Simulation summary

PBEsol predicts that rhombohedral VMoF6 (R-3) (uniaxial strain ∥ [11-20]: +1.5%) has a largest spin moment on one atom of 1.853 μB, an energy relative to the unstrained cell of 0.282 meV/atom and a uniaxial stress, positive in tension of 0.455 GPa.
PBEsol predicts that orthorhombic MgZn2Al3 (Cmmm) (same cell size and shape as MgZn2Ga3) (remark: without LO-TO splitting) has a top optical phonon of 308 cm-1.
HSE06 gives cubic SrAlF6 (Fm-3m) a density of states within about 0.2 eV of the Fermi level of 1.515 states/eV per atom.
TASK gives orthorhombic ordered Hg0.5Zn0.5Se (Pmn2_1) a calculated smallest direct gap of 1.025 eV.
MACE-MPA-0 (machine-learned potential) gives trigonal RuIr2Ag (P3m1) a lowest optical phonon at the zone centre (negative if imaginary) of 57.58 cm⁻¹.
SG4 gives tetragonal Sr3MgIn2 (P4/mmm) a volume of 33.4 Å³/atom.
PBEsol gives LaLuScAu3 (I4/mmm) an energy of formation of -0.81 eV/atom.
SOGGA11 gives SrAu2In (R-3m) a density of states within about 0.2 eV of the Fermi level of 0.449 states/eV per atom and a mean Fermi velocity of 8.751 10⁵ m/s.
PBEsol gives orthorhombic TaAl (Cmcm) a density of states within about 0.2 eV of the Fermi level of 0.471 states/eV per atom, a Drude plasma energy (mean over directions) of 4.739 eV and a resistivity times mean free path, ρλ (mean over directions) of 12.87 10⁻¹⁶ Ω m².
MACE-MPA-0 (machine-learned potential) gives cubic Sc3SiC (Pm-3m) (remark: without LO-TO splitting) a top optical phonon of 429 cm-1.
r2SCAN predicts that rhombohedral Ba2CoGa (R3m) (uniaxial strain ∥ [11-20]: +1%) (remark: without LO-TO splitting) has a top optical phonon of 186 cm-1.
MACE-MPA-0 (machine-learned potential) predicts that monoclinic Sr6Bi3IBr2 (C2/m) (+1.5% biaxial strain parallel to (001)) has an energy relative to the unstrained cell of 2.387 meV/atom and a mean in-plane stress, positive in tension of 0.629 GPa.
HSE06 predicts that tetragonal cadmium orthosilicate (I4/mmm) has a calculated band gap of 2.39 eV.
MACE-MPA-0 (machine-learned potential) gives rhombohedral RbCeS2 (R-3m) (uniaxial strain ∥ [1-100]: +1.2%) an energy relative to the unstrained cell of 0.726 meV/atom and a uniaxial stress, positive in tension of 0.647 GPa.
r²SCAN+SOC predicts that orthorhombic Pt5Pd (Cmmm) (remark: doubtful: it includes the strain energy of another functional's geometry) has an energy of formation of -0.02 eV/atom.
vdW-DF2 predicts that rhombohedral TaWMoC3 (R3) has an energy of formation of -0.15 eV/atom.
PBEsol predicts that tetragonal Pd2AgAl (P4/mmm) has an elastic constant C13 of 140.2 GPa, an elastic constant C33 of 190.9 GPa, an elastic constant C44 of 81.63 GPa, a Poisson's ratio (Hill average) of 0.343, a longitudinal speed of sound in a polycrystal of 4.875 km/s and a transverse speed of sound in a polycrystal of 2.384 km/s.
MACE-MPA-0 (machine-learned potential) gives BaCaPtO3 (C2/m) a shear modulus (Hill average) of 45.15 GPa, a Young's modulus (Hill average) of 117.5 GPa, a Poisson's ratio (Hill average) of 0.301, a longitudinal speed of sound in a polycrystal of 4.665 km/s, a transverse speed of sound in a polycrystal of 2.490 km/s and an elastic Debye temperature of 328.7 K.
r²SCAN+D4 gives orthorhombic dipotassium monoxide (Pnma) a calculated band gap of 2.96 eV.
PBEsol predicts that Sc2ZrTe4 (Cmmm) has an elastic Debye temperature of 260.6 K.
HISS gives monoclinic ordered Ba2Zn0.5Cd0.5 (P2/m) a calculated band gap of 0.00 eV.
PBEsol gives orthorhombic ordered Sn0.2Ge0.8 (Imma) (+1.2% biaxial strain parallel to (100)) a lowest optical phonon at the zone centre (negative if imaginary) of 46.50 cm⁻¹.
r2SCAN predicts that monoclinic LaIn2BiTe4 (P2/m) (+2.4% biaxial strain parallel to (001)) has a lowest optical phonon at the zone centre (negative if imaginary) of -25.90 cm⁻¹.
r2SCAN gives trigonal ScInW2O8 (P-3m1) (pressure: 4 GPa) (remark: without LO-TO splitting) a top optical phonon of 1039 cm-1.
rev-vdW-DF2 predicts that rhombohedral Y2Sc2InN5 (R3m) has a hole mass (harmonic mean over directions) of 0.416 m_e.
PET-OMat-S (machine-learned potential) predicts that Ti4ZnCoN2 (Amm2) (+2.4% biaxial strain in the (010) plane, other dimensions held) (remark: without LO-TO splitting) has a top optical phonon of 583 cm-1.
r2SCAN gives trigonal cesium hexabromozirconate (P-3m1) a volume of 36.4 Å³/atom.
PET-OMAD-S (machine-learned potential) gives delafossite silver indium oxide a shear modulus (Hill average) of 30.31 GPa, a Young's modulus (Hill average) of 83.88 GPa and a Poisson's ratio (Hill average) of 0.384.
HISS predicts that orthorhombic WPt (Pmma) has a bulk modulus of 350 GPa.
MACE-MPA-0 (machine-learned potential) predicts that trigonal In4Al2P3Sb3 (P3m1) (uniaxial strain ∥ [11-20]: +0.8%) (remark: without LO-TO splitting) has a top optical phonon of 398 cm-1.
HSE06+D3(BJ) predicts that SnZrSSe3 (P3m1) has a calculated smallest direct gap of 1.880 eV.
SOGGA11 predicts that orthorhombic ordered Hg0.75Zn0.25Te (Amm2) (pressure: 2 GPa) has a lowest optical phonon at the zone centre (negative if imaginary) of 17.95 cm⁻¹.